Simulation summary

amorphous phase of In-Ga-Zn-O with 5:1:6 cation stoichiometry, O atom (bonded to 2 In and 1 Zn; 3.65 Å from the defect) at an O vacancy holding one H (charge +1; as H on metal; the missing O was bonded to 3 In and 1 Zn; nearest metals Zn at 2.0 Å, In at 2.3 Å, In at 2.4 Å, In at 2.8 Å and In at 2.8 Å)
functional: r²SCAN
remark: not checked against measurements; a learned potential made the glass; without the cell's charged background, about 0.2 eV higher per unit of positive charge; with the core hole its sign may differ
O 1s binding energy shift without final-state effects, relative to the O average in the defect-free film: -0.26 eV
initial-state O 1s core-level shift (CLS) from the same atom's binding energy in the pristine structure: 0.04 eV

Nb4N3 in I4/mmm, interstitial In
functional: PBEsol on r2SCAN geometries
remark: not checked against measurements
solution energy of In relative to bulk In: 7.35 eV

wurtzite GaN in P63mc, As on N's site next to Ge on Ga's site, charge +1, atom: As with 1 Ge at 2.24 Å and 3 Ga at 2.27 to 2.28 Å, part of the defect
functional: r2SCAN ΔSCF
remark: such values missed their lab check
As 3d BE shift referenced to the arsenic-on-gallium defect with charge +2: -4.22 eV
initial-state contribution to the As 3d core-level shift relative to substitutional As on the Ga site in charge state +2: -4.29 eV
final-state relaxation contribution to the As 3d BE shift (reference: As on the Ga sublattice at charge +2): 0.07 eV

zinc-blende ZnS(110), with one H2S for each top Zn, a third of them split into SH and H, reaction S-H* + Ti(NMe2)4 → S-Ti(NMe2)3* + HNMe2 (first ligand exchange), 1.22 nm² cell
functional: rev-vdW-DF2//r2SCAN+rVV10
remark: not checked against measurements; the reference surface relaxed to a lower form
E_ads before reaction (negative = bound): -0.59 eV
energy of reaction between isolated reactants and isolated products: -0.99 eV
reaction energy from separated reactants to adsorbed products, before desorption: -1.69 eV
desorption energy of the gas-phase product: 0.70 eV

rutile (TiO2), Ru incorporated on the Ti sublattice, charge 0, spin 1, about D2h symmetry, nucleus: Ti with 6 O at 1.91 to 1.99 Å, 3.59 Å from the atom with the most spin, mean of 4 alike
functional: r2SCAN on HSE06 geometries
remark: hardly checked against measurements for such a metal; in a test radical the isotropic part was over 25% off the all-electron value
⁴⁷Ti isotropic hyperfine coupling constant: -0.49 MHz
⁴⁷Ti anisotropic hyperfine coupling b (A∥ = a + 2b): -0.29 MHz

single Cr atom on freestanding 1T-ZrS2 monolayer with one S vacancy in the top S layer, at its deepest site
functional: r2SCAN+rVV10
Δz from the sheet mid-plane (positive upward): -1.92 Å
q_Bader(Cr): 0.68 e
Hirshfeld moment on Cr: 3.21 μB
total magnetic moment: 2 μB
closest Cr–S distance: 2.27 Å
closest Cr–Zr distance: 2.92 Å

4H-SiC, Nb incorporated on the Si sublattice, 4H polytype, charge -1, spin 1, on the quasi-cubic site of Si, about C3v symmetry
functional: PBEsol on HSE06 geometries
net spin magnetization summed over all C sites: 0.45 electrons
net spin magnetization summed over all Nb sites: 1.06 electrons
net spin magnetization summed over all Si sites: 0.49 electrons

aqueous equilibrium [Ni(C2H4NO2)2(H2O)2] + C2H4NO2⁻ ⇌ [Ni(C2H4NO2)3]⁻ + 2 H2O, ligand, in any protonation state: glycinate
functional: PBE0-D3(BJ)/SMD//B3LYP-D4 with 12 explicit outer waters
remark: the same calculation in ωB97M-V/SMD missed its lab check; the method's mean absolute error on like measurements is 3.3 log units
common logarithm of the equilibrium binding constant at 25 °C: 7.8

HfSiO4 in I41/amd, F on O's site next to Y on Hf's site, charge -1, spin 1/2, about Cs symmetry, nucleus: Y with 7 O at 2.20 to 2.37 Å and 1 F at 2.34 Å, part of the defect, 4.19 Å from the atom with the most spin
functional: DD-PBE0 on HSE06 geometries
remark: this charge is never the stable one
local spin population from Voronoi analysis: 0.000 electrons

Ga2O3 with an amorphous structure, O atom (neighbours Ga at 1.84 Å (which has 3 O), Ga at 1.88 Å (5 O), Ga at 1.98 Å (3 O); 2.39 Å from the defect) at an O vacancy with one H 3.4 Å away (charge 0; as H on metal; the missing O was bonded to 3 Ga; the metals nearest to the vacant site are Ga at 2.2 Å, Ga at 2.4 Å, Ga at 2.6 Å, Ga at 3.1 Å and Ga at 3.3 Å)
functional: HSE06 on r2SCAN geometries
remark: a learned potential made the glass; this form is never the stable one in HSE06
s contribution to the local spin moment in the PAW sphere: 0.010 electrons
p component of the local spin magnetization in the PAW sphere: 0.048 electrons

F-substituted hexagonal La2O3(0001), initially bare, with 3.3 O per nm² each swapped for 2 F, reaction O(surface) + F2(g) → 2 F(surface) + 1/2 O2(g), 1.20 nm² cell
functional: RPBE//r2SCAN+rVV10
remark: not checked against measurements; a rebuilt layer, which a real surface needn't reach
coverage-averaged reaction energy, 0 → this coverage: -6.03 eV

cubic Y2O3, Sc incorporated on the Y sublattice, charge 0, on the Y site with 6 O at 2.28 Å, atom: Y with 6 O at 2.24 to 2.34 Å, 4.0 Å from the defect
functional: r2SCAN ΔSCF
remark: such values missed their lab check, which had only other elements
ΔEB(Y 3d) relative to the same site in the perfect lattice: 0.01 eV
Y 3d core-level binding energy shift relative to the average over Y sites in the perfect crystal: -0.02 eV
initial-state contribution to the Y 3d core-level shift relative to the same site in the perfect crystal: 0.02 eV
core-hole screening component of the yttrium 3d XPS chemical shift vs. the same crystallographic site in the defect-free crystal: -0.01 eV

amorphous Ga-Zn oxide (Ga:Zn = 1:1), Zn atom (bonded to 4 O; 3.75 Å from the defect) at interstitial H (charge +1; as a hydroxyl; nearest metals Ga at 2.3 Å, Ga at 2.3 Å, Zn at 2.4 Å, Ga at 2.7 Å and Zn at 3.0 Å)
functional: r²SCAN
remark: not checked against measurements; a learned potential made the glass; includes a lasting rearrangement of the glass; without the cell's charged background, about 0.2 eV higher per unit of positive charge; with the core hole its sign may differ
Zn 1s binding energy shift without final-state effects, relative to the Zn average in the defect-free film: 0.45 eV
initial-state Zn 1s core-level shift (CLS) from the same atom's binding energy in the pristine structure: 0.04 eV

N-doped 2H-MoSe2 (P63/mmc) with 1% of Se sites substituted (3.2×10²⁰ cm⁻³), bulk layered crystal, periodic array of neutral dopants, at the undoped r2SCAN+rVV10 lattice, no spin-orbit coupling
functional: LAK on r2SCAN+rVV10 geometries
remark: not checked against measurements; its carriers are neither clearly free nor bound; the valence band edge is ill-defined
energy of the lowest minority-spin VBM-derived level relative to the undoped VBM: -0.226 eV
spectral weight of the lowest minority-spin level formed by the splitting of the top of the valence band: 40 %
ΔE on doping, 2nd-lowest split VBM level (minority spin): 0.221 eV
minority-spin spectral weight of the second-lowest VBM sublevel: 57 %

a-In-Zn-O (cation ratio In:Zn = 1:5), Zn atom (bonded to 4 O; 3.19 Å from the defect) at an O vacancy (charge +2; the missing O was bonded to 3 In and 1 Zn; nearest metals In at 2.3 Å, In at 2.4 Å, In at 2.7 Å, Zn at 2.8 Å and Zn at 3.2 Å)
functional: r²SCAN
remark: such values missed their lab check; a learned potential made the glass
⁶⁷Zn NMR quadrupolar coupling parameter C_Q: 24.2 MHz
asymmetry parameter η of the electric field gradient tensor: 0.32

Hf0.5Zr0.5O2:La,F (Pbcn, La cation fraction 3.12%, F anion fraction 1.56%), stress-free, one quasi-random Zr16Hf15LaO63F cell
functional: r2SCAN+rVV10
remark: not checked against measurements
energy relative to the polar orthorhombic Pca2_1 phase: 81.9 meV per formula unit